crystal, symmetry, system, functional, remark, result, measured
tetragonal AlAsS2Se2, "P-4, tetragonal", -1% strain applied along the [110] axis, DFT-LDA, -, theoretical band gap 1.07 eV, -
monoclinic ordered NiGe0.5Si0.5, "P21, monoclinic", ε_biax = +1% in the (001) plane, PET-MAD-S 1.6 (machine-learned potential), doubtful: it relaxed to a cell whose proportions differ from the given one's by over 8%, average volume per atom 12.2 A^3/atom, -
BaLaCu2O6, P4/mmm, -, SevenNet-0 (machine-learned potential), -, average volume per atom 12.2 A^3/atom, -
trigonal WTa4N4Cl4, "P3m1, trigonal", -, rev-vdW-DF2, -, average volume per atom 17.3 A^3/atom, -
trigonal SnSSe, "P3m1, trigonal", -, PBE+D3(BJ), -, average volume per atom 24.0 A^3/atom, -
Sr2HfZrO6, P4mm, -, DFT (PBEsol), -, CBM effective mass 0.57 mₑ, -
Ga2InAl2N5, R3m, -, DFT (PBEsol), doubtful, hole eff. mass (directional harmonic avg.) 0.814 mₑ, -
tetragonal Au2InN, "P4/mmm, tetragonal", -, DFT (PBEsol), -, mass density 9.736 g/cm3; average nearest-neighbor distance 2.203 Å; a-axis length 4.139 Å; c 5.205 Å; avg. NN distance at the In site (2 neighbors) 2.602 Å, -
hexagonal ReMo2NbS8, "P-6m2, hexagonal", -, DFT-LDA, -, magnetic moment 0.00 Bohr magnetons per atom, -
tetragonal CuCl2, "P4/mmm, tetragonal", -, DFT-LDA, doubtful, DOS within ~0.2 eV of E_F 0.598 states/eV per atom, -
CaBrCl, P2/m, +2.4% biaxial strain in the (001) plane, DFT (PBE), -, theoretical band gap 4.81 eV, -
PbSiC2, P3m1, -1.5% biaxial strain in the (10-10) plane, DFT (PBE), doubtful, one-third of the trace of the high-frequency dielectric tensor 10.50, -
tetragonal ordered In0.5Al0.5P, "P-4m2, tetragonal", +1% strain applied along the [110] axis, GW (G0W0 from PBE), -, theoretical band gap 2.22 eV, "In0.5Al0.5P (alloy, F-43m): smallest direct gap = 2.61 eV (film, 6e+17 carriers per cm³, p-type cladding layer in laser structure, photoreflectance)"
monoclinic Sn2CGe, "Pm, monoclinic", -, DFT (PBEsol), -, average volume per atom 19.2 A^3/atom, -
alpha-Ta5Si3, -, initially I4/mcm, DFT (PBE), doubtful: it includes the strain energy of another functional's geometry, ΔE_f -0.60 eV atom⁻¹, formation enthalpy = -76 kcal/mol (298 K)
LaAlNb2O8, Cm, -, DFT (PBE), doubtful, hole eff. mass (directional harmonic avg.) 2.942 mₑ, -